DFT results

r²SCAN run on Hf3Nb5C2N6 (space group Amm2), +1% biaxial strain in the (001) plane finished: average volume per atom = 11.4 Å³/atom
LDA run on PbMgSSe (space group P3m1) finished: conduction-band effective mass = 0.41 m₀